Calculated properties

formula & case & theory & remark & result \\
\hline
CHCHCCH on Rh(100) & - & rev-vdW-DF2 & - & net Bader charge on the adsorbate -0.53 e; work function change on adsorption (one adsorbate per 1.16 nm²) -0.44 eV; highest harmonic wavenumber of the adsorbate 2979 cm-1 \\
NH2NH on the hfac-covered Ir(111) surface (1.9 hfac nm⁻²) & 1.61 nm² cell, hfac: hexafluoroacetylacetonate & rev-vdW-DF2 & - & net Bader charge on the adsorbate -0.04 e; work function change on adsorption -0.42 eV; highest harmonic wavenumber of the adsorbate 3360 cm-1 \\
HCOOH adsorbed on Mo(110) precovered with 1.8 CH2CHCHCH2 per nm² & 1.12 nm² cell & rev-vdW-DF2 & the layer has a lower arrangement that the search missed & net Bader charge on the adsorbate -1.06 e; work function change on adsorption -0.23 eV; highest harmonic wavenumber of the adsorbate 3465 cm-1 \\
Si2H6 adsorbed on Si-terminated tetragonal MoSi2(112) precovered with 2.4 (CH3)3CN per nm² & 1.65 nm² cell & rev-vdW-DF2 & - & net Bader charge on the adsorbate 0.00 e; work function change on adsorption 0.07 eV; highest harmonic wavenumber of the adsorbate 2163 cm-1 \\
CH3CH2I adsorbed on Ru(0001) precovered with 1.3 dmpd per nm² & 1.59 nm² cell, dmpd: 2,4-dimethylpentadienyl & rev-vdW-DF2 & - & net Bader charge on the adsorbate 0.03 e; work function change on adsorption -0.33 eV; highest harmonic wavenumber of the adsorbate 3029 cm-1 \\
MoO2Cl2 on the (111) face of fluorinated bixbyite In2O3 with 10.1 F/nm² & undissociated, 0.56 molecules/nm² & r2SCAN+rVV10 & one of several forms of this termination; at best metastable, as a reacted form is lower in r2SCAN+rVV10 & net Bader charge on the adsorbate 0.02 e; vacuum level shift on adsorption 0.19 eV \\
Al(CH3CH(CH2)CH3)3 adsorbed on Al/Ni-terminated NiAl(110) precovered with 1.8 dmap per nm² & 1.64 nm² cell, dmap: 1-dimethylamino-2-propoxide & rev-vdW-DF2 & - & net Bader charge on the adsorbate -0.04 e; work function change on adsorption 0.09 eV; highest harmonic wavenumber of the adsorbate 2997 cm-1 \\
CH2NC adsorbed at 15.3 Si nm⁻² precoverage on the Ni-terminated δ-Ni2Si(100) surface (axes b<a<c) & 1.05 nm² surface supercell & rev-vdW-DF2 & - & net Bader charge on the adsorbate -1.82 e; work function change on adsorption 0.04 eV; highest harmonic wavenumber of the adsorbate 2998 cm-1 \\